SnPN<sub>3</sub> [P2<sub>1</sub>], (010)-oriented surface | r2SCAN meta-GGA (remark: may be polar) | surface energy σ: 1.22 J m-2
InPF6 [R-3], (12-32) surface | r2SCAN+rVV10 | surface energy σ: 0.22 J m-2
ErPdSb [F-43m] | r2SCAN+rVV10 (remark: 4f moments left out) | net magnetization: 0.00 μ_B/atom
BiAlB2O6 [C2, No. 5] | r2SCAN meta-GGA | volume: 13.5 Å³/atom
inverse spinel zinc orthostannate [Imma] | phonons at Γ and the response to a field (r2SCAN+rVV10) | low-frequency dielectric constant used as input to AMSET: 10.6 | effective polar phonon frequency in energy units: 67 meV
LiY<sub>12</sub>Co<sub>6</sub> [Im-3] | r2SCAN, from the optical spectrum | intraband plasma frequency: 1.59 eV
SrAsP2 [C2/m] | r2SCAN meta-GGA | formation energy from the elements: -0.73 eV atom⁻¹
Al<sub>5</sub>As<sub>3</sub>S<sub>3</sub> [Cm] | r2SCAN meta-GGA | formation energy from the elements: -0.87 eV atom⁻¹
theta-Ni2Si [P63/mmc] | r2SCAN meta-GGA | G: 68 GPa | Young's modulus: 186 GPa [experiment: Ni2Si (Pnma): Young's modulus = 160.88 GPa]
Cu<sub>2</sub>SiSe<sub>3</sub> [Cc] | r2SCAN, on the structure from B3LYP, of the electrons alone, at long wavelengths | refractive index from the r2SCAN meta-GGA: 3.179 | r2SCAN birefringence: 0.298
barium zincate (BaZnO<sub>2</sub>) [P3<sub>1</sub>21] | Boltzmann equation in r2SCAN | ratio of coherence conductivity κ<sub>c</sub> to total lattice thermal conductivity κ<sub>L</sub> at 300 K (BTE with the r2SCAN functional): 9.33 % | κ<sub>L</sub> anisotropy (max/min) at 300 K from the r²SCAN phonon BTE: 1.15 | lattice thermal conductivity along the least conductive direction at 300 K (BTE, r2SCAN): 2.75 W m⁻¹ K⁻¹ | average frequency-normalised phonon linewidth at 300 K (Boltzmann transport, r2SCAN): 3.16 % | average κ<sub>L</sub> at 300 K (BTE, r2SCAN): 2.89 W m⁻¹ K⁻¹ | mean phonon thermal conductivity κ<sub>ph</sub> at 300 K and 20 nm grain size calculated with the r2SCAN functional: 1.26 W m⁻¹ K⁻¹
Ta<sub>2</sub>Au [P4<sub>2</sub>/mnm] | r2SCAN meta-GGA | bulk elastic modulus: 219 GPa